DFT results

compound  case  theory  remark  distance from the attacked Ge to the leaving O [Å]  distance from the attacked Ge to the molecule's N [Å]  distance from the molecule's N to the transferred H [Å]  distance from the leaving O to the transferred H [Å]
vitreous GeO2  reaction Ge-O + NH3 → Ge-NH2 + H-O of one molecule with one Ge-O bond, at one 1.77 Å bond picked as typical, with the attacked Ge bonded to 4 O, and the leaving O to 2 Ge at an angle of 113° to the bond, with the molecule beside it, before it reacts  r2SCAN+rVV10  a learned potential made the glass; other bonds change too  1.77  4.27  1.02  5.40